Computed values

With DFT-PBEsol, we obtain for tetragonal MoCuAl2 intermetallic (space group No. 123) a formation enthalpy of -0.23 eV/atom.
Calculations on tetragonal GaO2SY (space group No. 99) with DFT-PBEsol yield a formation enthalpy of -2.38 eV/atom.
Calculations on rhombohedral strontium titanium oxide (SrTiO3) (space group No. 148) with MS-B86bl yield a formation enthalpy of -2.98 eV/atom. Experimentally, SrTiO3 (Pm-3m) has a formation enthalpy of -398.9 kcal/mol, or -3.46 eV/atom.
Calculations on tetragonal Ni4ZnAl3 intermetallic (space group No. 123) with OFR2 (remark: doubtful: it includes the strain energy of another functional's geometry) yield a formation enthalpy of -0.56 eV/atom.
With DFT-PBEsol, we obtain for tetragonal AsO4V (space group No. 141) a formation enthalpy of -1.69 eV/atom.
Calculations on orthorhombic CaZnAl intermetallic (space group No. 74) with r²SCAN+SOC yield a formation enthalpy of -0.33 eV/atom.
With DFT-r2SCAN, we obtain for monoclinic barium copper scandium selenide (BaCuScSe3) (space group No. 11) a formation enthalpy of -1.72 eV/atom.
With RPA@r²SCAN, we obtain for cubic zirconium platinum boride (ZrPt3B) (space group No. 221) a formation enthalpy of -0.44 eV/atom.
Calculations on orthorhombic NbV2Mn3Al6 intermetallic (space group No. 44) with DFT-PBEsol yield a formation enthalpy of -0.25 eV/atom.
Calculations on tetragonal WRuCo2 intermetallic (space group No. 123) with optB88-vdW yield a formation enthalpy of -0.05 eV/atom.
With PET-OMAD-S (machine-learned potential), we obtain for cubic Cl3HRb4 (space group No. 221) a formation enthalpy of -1.52 eV/atom.
Calculations on monoclinic Cd2MgS2Se2Zn (space group No. 6) with DFT-r2SCAN yield a formation enthalpy of -1.01 eV/atom.
Calculations on tetragonal Mg2Se2TeZn (space group No. 119) with r²SCAN+SOC yield a formation enthalpy of -1.08 eV/atom.
With r²SCAN-L, we obtain for rhombohedral CdO6TeZn2 (space group No. 146) a formation enthalpy of -1.35 eV/atom.
With MACE-MPA-0 (machine-learned potential), we obtain for ZrVSi (space group P4/nmm) a formation enthalpy of -0.75 eV/atom.
Calculations on BaCoS2O8 (space group C2/m) with DFT-PBEsol yield a formation enthalpy of -1.76 eV/atom.
With PET-OMat-S (machine-learned potential), we obtain for HfV5 (space group Cmmm) a formation enthalpy of 0.11 eV/atom.
With BEEF-vdW, we obtain for BaRhZn2 (space group R-3m) a formation enthalpy of -0.37 eV/atom.
With DFT-HSE06, we obtain for monoclinic zirconium rhodium germanide (Zr2RhGe) (space group No. 11) a formation enthalpy of -0.94 eV/atom.
Calculations on hexagonal titanium palladium silicide (TiPdSi) (space group No. 189) with SCAN+rVV10 yield a formation enthalpy of -0.91 eV/atom.
With DFT-PBEsol, we obtain for tetragonal Br4H2KTl (space group No. 97) a formation enthalpy of -0.91 eV/atom.
Calculations on tetragonal ScTa3Nb4 intermetallic (space group No. 123) with DFT (LDA) (remark: doubtful: it includes the strain energy of another functional's geometry) yield a formation enthalpy of 0.08 eV/atom.
Calculations on tetragonal LaTaNbCu2 intermetallic (space group No. 119) with PET-OMAD-S (machine-learned potential) yield a formation enthalpy of 0.23 eV/atom.
Calculations on monoclinic yttrium aluminum hafnium nitride (YAlHfN2) (space group No. 12) with BEEF-vdW yield a formation enthalpy of -1.16 eV/atom.